amorphous 1:2:1 indium-gallium-zinc oxide, O atom (bonded to 2 Ga and 1 Zn at 1.83 to 1.98 Å), defect-free, quenched sample 8 by DFT-r2SCAN (remark: such values missed their lab check; a learned potential made the glass; the sign means little, as η is near 1) => oxygen-17 quadrupolar coupling C_Q -5.42 MHz, asymmetry η<sub>Q</sub> of the quadrupole coupling tensor 0.90
Ru(0001)-p(2×2)-O (θ = 1/4, hcp sites), surface Ru atom (bonded to H and 9 Ru; 1.2 Å below the adsorbate-free surface's top heavy atom; one of 3 alike) beside intact adsorbed Hf(NEt2)4, coverage 0.57 per nm² by r²SCAN+rVV10 => Ru–H bond length 1.87 Å, lower end of the Ru–Ru bond-length range 2.56 Å, length of the longest ruthenium–ruthenium bond 2.72 Å
Al(N(CH3)2)2Cl adsorbed on Al-terminated NiAl(100) by detailed balance with unit sticking on r²SCAN+rVV10//rev-vdW-DF2 (remark: the same calculation in rev-vdW-DF2 missed its lab check on binding energies) => common logarithm of the desorption rate coefficient k<sub>des</sub> in s⁻¹ at 200 °C -19.8, common logarithm of the desorption rate coefficient k<sub>des</sub> in s⁻¹ at 300 °C -12.9, common logarithm of the desorption rate coefficient k<sub>des</sub> in s⁻¹ at 400 °C -8.0
gas-phase reaction WF6 + Si(OH)(OSiH3)3 → W(OH)F5 + SiF(OSiH3)3, second reactant: a molecular model of a lone silanol; surface modeled: silica by r²SCAN-D4//ωB97X-D3(BJ) (remark: not checked against measurements; a lower saddle may exist) => activation enthalpy ΔH‡ at 298 K for the singlet pathway from isolated reactants 53.1 kJ/mol
a-SiO<sub>2</sub> functionalized with OH at 4.1 groups/nm², C atom (in a molecule with no bond to the surface; bonded to 2 H, N and C; one of 4 alike) of intact adsorbed SiH2(NEt2)2, coverage 0.69 per nm² by HSE06 ΔSCF on r²SCAN+rVV10 geometries (remark: not checked against measurements; one small patch, and a learned potential made the glass; the surface is metastable, as it has a lower form) => C 1s core-level shift (CLS) vs. gas-phase BDEAS C bonded to 2 H, N and C -0.16 eV
Ce-substituted Pbca ZrO<sub>2</sub> (antipolar orthorhombic), Ce/(all cations) = 6.25%, clamped to the polar phase's (001) plane at +3% biaxial strain, in its own lowest orientation, one quasi-random Zr30Ce2O64 cell by DFT-r2SCAN (remark: not checked against measurements) => energy relative to the polar o-phase (Pca2_1) film -6.2 meV per formula unit
P at the Ru(0001)/N-terminated wurtzite AlN(000-1) coincidence interface, one solute atom per 0.76 nm², matched at 4:3 surface cells, rotated by 30°, AlN strained by 0.5% and 0.5% by RPBE (remark: not checked against measurements; an idealized interface, with no sites tried inside the AlN) => segregation energy at the most stable site, relative to a substitutional site in bulk Ru (negative = favorable segregation) -1.70 eV
water-induced Ga–As bond scission in aqueous Ga(OH)<sub>2</sub>(H<sub>2</sub>O)-AsH<sub>2</sub> (a molecular model of GaAs), 4 further explicit waters, in pure water, hydrolysis by ωB97M-V/SMD//B3LYP-D4 (remark: this method missed its lab check; includes the metal's uptake of water; the metal may hold too few waters) => G<sub>rel</sub> of the intermediate (bond retained, no new ligand but H₂O on the metal, T = 25 °C, isolated reactants as zero) 16.2 kJ/mol
polar orthorhombic (Pca21) ZrO2, (101) film at -2% biaxial strain, uniform polarization reversal with oxygen crossing the cation planes, through Pbcm by HSE06 on r²SCAN+rVV10 geometries => computed bandgap energy (at the transition state) 5.54 eV
NH-terminated TiN(111) (1 ML of NH on the sites of the next N layer), Ga atom (in C2H6Ga; bonded to 2 C, and to 2 N of the surface) of the adsorbed product of the step N-H* + GaMe3 → N-GaMe2* + CH4, coverage 1.08 per nm² by r²SCAN ΔSCF on r²SCAN+rVV10 geometries (remark: its lab check passed, but had no case like this; an idealized termination; its calibration, in a metal, may not carry over; the product may have lower forms; the hole is probably overscreened in this small cell) => Ga 2p3/2 core-level binding energy relative to E<sub>F</sub> (calibrated against one experimental peak) 1117.13 eV
β-Si<sub>3</sub>N<sub>4</sub> (P6<sub>3</sub>/m, No. 176), O–B defect pair (O<sub>N</sub>–B<sub>Si</sub>), on the N site with 3 Si neighbours at a mean 1.73 Å, net spin 0 μB at charge 0 and 1 μB at charge -1 by DD-r²SCAN (remark: one charge is never the lowest (negative U)) => transition level ε(0/-) measured from the VBM 6.15 eV, transition level ε(0/-) measured down from the CBM 0.81 eV
the reaction Ir(cyclo[CCHCHCHCH])* → Ir* + cyclo[CCHCHCHCH]* on Si-terminated IrSi(011) (axes b < a < c) precovered with 15.3 Si per nm², 1.57 nm² cell by harmonic transition-state theory on rev-vdW-DF2 (remark: this method missed its lab check on clean surfaces' barriers; an adsorbed state may be short-lived; the saddle has no imaginary mode on a rigid slab; the layer is metastable) => log10 of the forward rate coefficient in s⁻¹ at 200 °C 2.1, log10 of the forward rate coefficient in s⁻¹ at 300 °C 4.1, log10 of the forward rate coefficient in s⁻¹ at 400 °C 5.4
Si0.5Ge0.5(100), with OH on each dimer's Si and H on its Ge, on alternate sides of the row, band of the Si-O stretch of OH bonded to Si (mixed with the bend of OH bonded to Si; motion of the slab's own bonds; the lower in wavenumber of 2 such; 3 modes per cell) at the reacting site before the step O-H* + HfCl4 → O-HfCl3* + HCl, 1.2 nm² cell by DFT-PBEsol (remark: not checked against measurements; one random arrangement of the alloy; rough, from few k-points) => IR band intensity per simulation cell (sum over both field directions parallel to the surface) 420 km/mol
amorphous Ga2O3, O vacancy (charge +1; the missing O was bonded to 3 Ga; nearest metals Ga at 1.9 Å, Ga at 2.2 Å, Ga at 3.1 Å, Ga at 3.1 Å and Ga at 3.2 Å) by DFT-r2SCAN (remark: not checked against measurements; a learned potential made the glass; this form is never the stable one in HSE06) => In, Ga and H hyperfine-induced ESR width (SD of the full spectrum about its centre) 51.0 mT, overall ESR hyperfine broadening from In, Ga and H nuclei (standard deviation σ, single dominant nucleus excluded) 32.3 mT, PR_spin (fraction of cell, ≈180 atoms) 0.054
alpha-quartz GeO2 (P3121), S migration by the interstitial mechanism, path: the lowest for long-range travel, charge +2 by DFT-PBEsol (remark: a rival form or path lies close; not checked against measurements) => lowest eigenvalue of the saddle-point elastic dipole tensor relative to the orientation-averaged ground state (positive for lattice expansion) -6.7 eV, ΔP<sub>2</sub> (ΔP<sub>1</sub> ≤ ΔP<sub>2</sub> ≤ ΔP<sub>3</sub>), principal values of the saddle-point elastic dipole minus the orientation-averaged ground-state dipole, positive = expansive -2.4 eV, maximum eigenvalue of the elastic dipole difference P<sub>saddle</sub> − ⟨P<sub>gs</sub>⟩, with ⟨ ⟩ the average over orientations (positive = expansive) 4.5 eV
O vacancy with added N near the interface of SiO<sub>2</sub> on Si<sub>0.75</sub>Ge<sub>0.25</sub>(001) strained to Si, 0.3 Å into the Si0.75Ge0.25 from interface 1 by DFT-HSE06 (remark: one site in one model; the defect moves or rebonds away from this site; this method missed its lab check) => energy of the +1/-1 transition level relative to the valence-band edge of Si<sub>0.75</sub>Ge<sub>0.25</sub> 0.18 eV
amorphous 2:3:1 indium-gallium-zinc oxide, O atom (bonded to 3 Ga; 3.64 Å from the defect) at an O vacancy with one H 3.9 Å away (charge -1; as H on metal; the missing O was bonded to 1 In, 2 Ga and 1 Zn; the metals nearest to the vacant site are Zn at 1.5 Å, Ga at 1.8 Å, Ga at 2.1 Å, Zn at 2.6 Å and In at 3.6 Å) by HSE06 on r²SCAN geometries (remark: such values missed their lab check; a learned potential made the glass; metals trap two of the electrons, and in HSE06 such forms are almost never as stable as charge +1) => oxygen-17 quadrupolar coupling C_Q 5.17 MHz
wurtzite GaN (P6<sub>3</sub>mc, No. 186), Mn–As defect pair (Mn<sub>Ga</sub>–As<sub>N</sub>), charge +1, spin 3/2, about Cs symmetry, nucleus: N with 1 Mn at 1.90 Å and 3 Ga at 1.98 Å, 1.9 Å from the atom with the most spin by DFT-HSE06 => ¹⁴N A-tensor eigenvalue of smallest magnitude -1.99 MHz, ¹⁴N principal hyperfine coupling constant (middle by magnitude) -2.41 MHz, largest-magnitude principal value of the ¹⁴N hyperfine tensor -10.6 MHz, core-polarization correction to the ¹⁴N Fermi-contact hyperfine coupling 2.05 MHz
reaction Rh(MeCp)(chd)* + O* → Rh(MeCp)* + cyclo[CH(O)CH2CH2CHCHCH]* on Rh(111), chd: 1,3-cyclohexadiene by harmonic transition-state theory on r²SCAN+rVV10//rev-vdW-DF2 (remark: the same calculation in rev-vdW-DF2 missed its lab check on barriers; only an estimate, as no saddle converged; the slab's lower magnetic state isn't used; further bonds break past the saddle) => log10 of the site-normalized forward rate constant in s⁻¹ at unit coverages, 200 °C -7.6, log10 of the site-normalized forward rate constant in s⁻¹ at unit coverages, 300 °C -4.3, log10 of the site-normalized forward rate constant in s⁻¹ at unit coverages, 400 °C -1.9, lg(k<sub>rev</sub>/s⁻¹) at 300 °C, site-normalised, unit coverages -18.9
amorphous In-Ga oxide (In:Ga = 1:2), In atom (bonded to 6 O at 2.14 to 2.42 Å), defect-free, quenched sample 8 by HSE06 on r²SCAN geometries (remark: such values missed their lab check, which had only other elements; a learned potential made the glass; the sign means little, as η is near 1) => ¹¹⁵In quadrupolar coupling constant C_Q -178 MHz
P1 Ta1 (I4<sub>1</sub>md, No. 109), freestanding 3.04 nm thick membrane with (112) surface orientation, made, 28 atomic layers, unlike faces with the top one Ta-terminated, 300 K, current along [1-10], by projection on atomic spheres by DFT-r2SCAN (remark: magnetic here, unlike the bulk, perhaps spuriously; functionals differ widely on its moments) => ballistic conductance projected onto layer 25 from the top (Ta), normalised to the total 6.2 %, ballistic conductance projected onto layer 26 from the top (P), normalised to the total 0.8 %, ballistic conductance projected onto layer 27 from the top (Ta), normalised to the total 21.2 %, ballistic conductance projected onto layer 28 from the top (P), normalised to the total 1.9 %
amorphous ternary oxide containing indium and gallium in a mole ratio of 1 to 5, O atom (bonded to 3 Ga; 2.26 Å from the defect) at interstitial H (charge -1; as H on metal; nearest metals Ga at 1.6 Å, Ga at 1.9 Å, Ga at 2.6 Å, Ga at 2.9 Å and Ga at 3.0 Å) by DFT-r2SCAN (remark: such values missed their lab check; a learned potential made the glass; usually not the lowest form at this charge) => oxygen-17 quadrupolar coupling C_Q 4.98 MHz, asymmetry η<sub>Q</sub> of the quadrupole coupling tensor 0.77
fluorinated α-Al<sub>2</sub>O<sub>3</sub>(0001), θ(F) = 15.3 nm⁻², ligand transfer F* + CCl4 → Cl* + CFCl3, which hands Cl to a top Al atom (originally bonded to 3 O and 3 F), 1.37 nm² cell by RPBE//r²SCAN+rVV10 (remark: r2SCAN+rVV10 missed its lab check on barriers; a lower path may exist; a surface atom is also pulled from its site; its electronic state is in doubt) => E<sub>a</sub>,rev (from the adsorbed products) 0.44 eV
Ge-I, F–C defect pair (F<sub>i</sub>–C<sub>Ge</sub>), at the measured lattice, charge -1, C2v symmetry by RPBE (remark: the cell may be too small) => ⟨d(C–Ge)⟩ (defect C, 4 neighbors, 64-site cell, 1 k-point) 2.107 Å, ⟨d(F–Ge)⟩ (defect F, 2 neighbors, 64-site cell, 1 k-point) 2.192 Å